{"formula": "PtCu5Ni", "sg": "P1", "xc": "r2SCAN+rVV10", "remark": "doubtful: it includes the strain energy of another functional's geometry", "energy of mixing from PtNi6 and PtCu6 in the R-3 structure [meV/atom]": 16.36}